Calculated properties

Q: What does rev-vdW-DF2 give for GaAlB2N4 [P3m1]?
A: The a-axis lattice constant is 2.751 Å, the unit-cell parameter c is 12.88 Å, the density is 3.430 g cm⁻³, the mean nearest-neighbour distance is 1.691 Å, the minimum distance from N to its nearest neighbors is 1.589 Å and the maximum first-shell bond length around nitrogen is 1.829 Å.

Q: What does MACE-MPA-0 (machine-learned potential) give for ordered Hf0.5Ti0.5B2 [P6/mmm] (+2.4% uniaxial deformation along [0001])?
A: The atomic volume is 9.5 Å3/atom.